Calculated properties

C4Cl6 (C2/m), at 6 GPa by vdW-DF3-opt1 (remark: doubtful) => me* 0.97 m₀
monoclinic C10H22Cl4Se2Sn (C2/c, #15), under 1 GPa pressure by HSE06+D3 => first-shell Cl bond distance (max.) 3.280 Å, volume strain εV -8.943 %